Simulation summary

a Si dangling bond (backed by two Si and one Ge) near the interface of SiO2 on Si0.75Ge0.25(110) strained to Si, 0.8 Å into the Si0.75Ge0.25 from interface 2, total charge +1, reaction: Si-H + H on an anion → bare Si + H2 | HISS (remark: one path at one site in one model; the H2 is bound to the site; the same calculation in HSE06 missed its lab check) | activated-complex energy relative to an isolated uncharged dangling bond, H2 in vacuum and a hole at the Si0.75Ge0.25 valence-band top 0.23 eV | E_FS relative to isolated DB⁰ + H2(g) + h⁺ at the Si0.75Ge0.25 VBM -0.04 eV